First-principles data

crystal, space group, functional, result
IrAsTe, #14, r2SCAN meta-GGA, electric field gradient (EFG) Vzz at iridium nuclei 6.96 ×10²¹ V/m²; EFG asymmetry (Ir) 0.99; Ir quadrupolar coupling magnitude 137 MHz; highest Ir NQR frequency 79.2 MHz
KV(HPO3)2, Cmc21, r²SCAN+U, "O rms displacement from equilibrium along a, ⟨u_a²⟩^(1/2), at 298 K 0.110 Å; b-axis RMS displacement of O at 298 K 0.111 Å; r.m.s. amplitude of thermal vibration of O along the c-axis at T = 298 K 0.137 Å"